AlCdSbTe in R3m, no. 160 by r2SCAN+rVV10 -> phonon free energy Fph(50 K) 26 meV per atom, phonon free energy Fph(100 K) 20 meV per atom, phonon free energy Fph(200 K) -5 meV per atom, phonon free energy Fph(298 K) -41 meV per atom, phonon free energy Fph(600 K) -195 meV per atom, phonon free energy Fph(1000 K) -459 meV per atom
MgFeSiO4 in Pnma by r2SCAN+U -> phonon free energy Fph(50 K) 81 meV per atom, phonon free energy Fph(100 K) 80 meV per atom, phonon free energy Fph(200 K) 74 meV per atom, phonon free energy Fph(298 K) 61 meV per atom, phonon free energy Fph(600 K) -12 meV per atom, phonon free energy Fph(1000 K) -161 meV per atom
Al6Cd4O12S in I-43m, no. 217 by r2SCAN -> phonon free energy Fph(50 K) 76 meV per atom, phonon free energy Fph(100 K) 74 meV per atom, phonon free energy Fph(200 K) 65 meV per atom, phonon free energy Fph(298 K) 48 meV per atom, phonon free energy Fph(600 K) -36 meV per atom, phonon free energy Fph(1000 K) -202 meV per atom
SeZr2 in Pnnm, no. 58 by r2SCAN -> phonon free energy Fph(50 K) 30 meV per atom, phonon free energy Fph(100 K) 27 meV per atom, phonon free energy Fph(200 K) 10 meV per atom, phonon free energy Fph(298 K) -19 meV per atom, phonon free energy Fph(600 K) -150 meV per atom, phonon free energy Fph(1000 K) -384 meV per atom
AsSeY in Pnma, no. 62 by r2SCAN -> phonon free energy Fph(50 K) 27 meV per atom, phonon free energy Fph(100 K) 23 meV per atom, phonon free energy Fph(200 K) 3 meV per atom, phonon free energy Fph(298 K) -29 meV per atom, phonon free energy Fph(600 K) -169 meV per atom, phonon free energy Fph(1000 K) -414 meV per atom
FK5La4O16Si4 in I-4, no. 82 by r2SCAN -> phonon free energy Fph(50 K) 67 meV per atom, phonon free energy Fph(100 K) 65 meV per atom, phonon free energy Fph(200 K) 54 meV per atom, phonon free energy Fph(298 K) 36 meV per atom, phonon free energy Fph(600 K) -58 meV per atom, phonon free energy Fph(1000 K) -236 meV per atom
LiNbO3-type lithium tantalate by r2SCAN -> phonon free energy Fph(50 K) 69 meV per atom, phonon free energy Fph(100 K) 68 meV per atom, phonon free energy Fph(200 K) 60 meV per atom, phonon free energy Fph(298 K) 45 meV per atom, phonon free energy Fph(600 K) -36 meV per atom, phonon free energy Fph(1000 K) -199 meV per atom
Sr5CaTe6 in C2/m by r2SCAN+rVV10 -> phonon free energy Fph(50 K) 18 meV per atom, phonon free energy Fph(100 K) 11 meV per atom, phonon free energy Fph(200 K) -18 meV per atom, phonon free energy Fph(298 K) -59 meV per atom, phonon free energy Fph(600 K) -228 meV per atom, phonon free energy Fph(1000 K) -513 meV per atom